{"compound": "F on O's site in amorphous InGaZnO4", "system": "at an O site originally bonded to Zn at 1.91 Å, In at 2.16 Å, In at 2.16 Å, In at 2.29 Å, Fermi level at the conduction band minimum, against ½F2 and ½O2", "method": "HSE06 (relaxed in HSE06)", "remark": "a learned potential made the glass; not checked against measurements; one site in one model; includes a lasting rearrangement of the glass", "formation energy (charge -1) [eV]": 1.32}
{"compound": "CCHC adsorbed on Ru(10-11)", "method": "r²SCAN+rVV10//rev-vdW-DF2", "remark": "the same calculation in rev-vdW-DF2 missed its lab check", "formation energy (against CH4(g) and H2(g)) [eV]": 3.10}
{"compound": "CH3C(O)NC adsorbate on Rh(111)", "method": "optB88-vdW//rev-vdW-DF2", "remark": "the same calculation in rev-vdW-DF2 missed its lab check", "formation energy (against CH4(g), NH3(g), H2O(g) and H2(g)) [eV]": 3.19}
{"compound": "MoO2(CH3)Br adsorbate on Mo(110)", "method": "optB88-vdW//rev-vdW-DF2", "remark": "the same calculation in rev-vdW-DF2 missed its lab check", "formation energy (against Mo(s), HBr(g), CH4(g), H2O(g) and H2(g)) [eV]": -4.07}